DFT results

W(Ru) Σ3 (112)/[1-10] symmetric tilt grain boundary, bcc W host with Ru at the boundary, solute concentration at the boundary of 1 atom/0.74 nm² by DFT-r2SCAN (remark: not checked against measurements) → E$_{seg}$^FS (substitutional site in bulk W → most stable site on either fracture surface, negative = bound) -1.38 eV